Computed values

LDA predicts that the (10-10) surface plane of SnIrNp (P-62m) (slab thickness = 6.3 Å) has a magnetization M of 1.21 Bohr magnetons per atom.
r2SCAN+SOC predicts that a neutral Mo vacancy (site 2 of 3) in WMo7 (R-3m) (32-atom cell) (remark: doubtful) has an average DOS within approximately ±0.4 eV of the Fermi level of 0.557 states/eV per atom.
HSE06 gives the (100) surface of Zr2PdH2 (I4/mmm) (9.5 Å film) an average DOS within approximately ±0.2 eV of the Fermi level of 0.601 states/eV per atom.
MS-B86bl gives a neutral Fe-site vacancy (site 2 of 5) in NiFe7B4 (Amm2) (36-atom simulation cell) an average DOS within approximately ±0.4 eV of the Fermi level of 0.552 states/eV per atom, a near-EF spin polarization of -29.96 %, a net spin magnetisation per cell of 44.87 μB and a largest local spin magnetic moment μ_spin of 2.533 μB.
r2SCAN predicts that Co-site Ti in AlFeCo2 (Fm-3m) (1 out of 16) (remark: doubtful) has a substitution energy of 1.06 eV.
LDA gives beta-lutetium pyrosilicate (remark: doubtful: it includes the strain energy of another functional's geometry) a ΔHf of -3.50 eV atom⁻¹.
PBEsol gives ZrAg3KSe2S2 (Cmm2) an electron effective mass of 0.27 m_0.
vdW-DF3-opt1 predicts that laitakarite (Bi4Se3) (R-3m) has a calculated highest occupied to lowest unoccupied eigenvalue gap of 0.000 eV.